{"formula": "ordered W0.5Mo0.5", "sg": "Cmmm", "case": "(010)-oriented surface, film thickness 11.1 Å", "xc": "r²SCAN", "remark": "doubtful: it includes the strain energy of another functional's geometry", "surface energy [J/m2]": 3.21}
{"formula": "Sn3PbO4", "case": "2D form", "xc": "PBEsol", "mean distance to the nearest neighbour [Å]": 2.221, "height between the outermost atoms [Å]": 2.441, "lattice constant a [Å]": 5.406, "mean distance from Pb to its 4 nearest neighbours [Å]": 2.327, "mean distance from Sn to its 4 nearest neighbours [Å]": 2.221}
{"formula": "ordered SiAs0.5P0.5", "case": "2D form", "xc": "revPBE", "remark": "doubtful", "electron affinity [eV]": 3.74}
{"formula": "Ni2InSb", "sg": "Pmn21", "xc": "SevenNet-0 (machine-learned potential)", "volume [Å³/atom]": 16.6}
{"formula": "LuCoTeSe", "sg": "P3m1", "case": "(11-20) surface, 3.7 Å film", "xc": "revPBE", "work function [eV]": 3.98}
{"formula": "hexagonal LaCl3", "sg": "P63/m", "case": "neutral O interstitial defect, La-rich limit, 24-atom supercell", "xc": "PBEsol", "defect formation energy [eV]": 0.65}
{"formula": "ordered W0.75Mo0.25", "sg": "R-3m", "case": "(0001)-oriented surface, film thickness 4.6 Å", "xc": "MACE-MPA-0 (machine-learned potential)", "surface energy [J/m2]": 3.67}
{"formula": "Cu", "sg": "Fm-3m", "case": "neutral O interstitial, 27-atom cell", "xc": "r²SCAN", "density of states within about 0.4 eV of the Fermi level [states/eV per atom]": 0.259}
{"formula": "ordered In0.4Al0.6As0.8P0.2", "sg": "Imm2", "xc": "HSEsol", "remark": "doubtful: it includes the strain energy of another functional's geometry", "energy of mixing from In2Al3P5 and In2Al3As5 in the Imm2 structure [meV/atom]": 0.844}
{"formula": "Na3VO4", "sg": "I-42m", "case": "(001) biaxial strain, ε_∥ = +2.4%", "xc": "r²SCAN", "calculated widest gap near the Fermi level [eV]": 4.249, "calculated gap between filled and empty levels [eV]": 4.249}
{"formula": "WSeTe", "sg": "P-3m1", "case": "2D form, 2 layers thick", "xc": "LDA", "calculated band gap [eV]": 0.79}
{"formula": "NiSi2", "sg": "Fm-3m", "case": "(111)-oriented surface, film thickness 18.7 Å", "xc": "RPBE", "remark": "doubtful: it includes the strain energy of another functional's geometry", "surface energy [J/m2]": 0.98}
{"formula": "Nb2O5", "sg": "Pmmn", "case": "(010)-oriented surface, film thickness 6.4 Å", "xc": "PBE", "electron affinity [eV]": 3.87, "experiment": "Nb2O5 (phase not stated): electron affinity = 4.25 eV (from conduction band minimum versus vacuum)"}
{"formula": "PtNiAl2", "sg": "Pmn21", "case": "(100)-oriented surface, film thickness 8.3 Å", "xc": "PBE", "mean distance to the nearest neighbour [Å]": 2.495, "distance between the film's outermost nuclei [Å]": 6.199, "shortest distance between two atoms [Å]": 2.458}
{"formula": "AlGa3P2As2", "sg": "Pm", "xc": "MACE-MPA-0 (machine-learned potential)", "energy of mixing from Al2PAs and Ga2PAs in the Pmc21 structure [meV/atom]": -1.224}
{"formula": "Sr4CuCoN4", "sg": "C2/m", "case": "(100)-oriented surface, film thickness 18.6 Å", "xc": "PBEsol", "electron affinity [eV]": 1.92}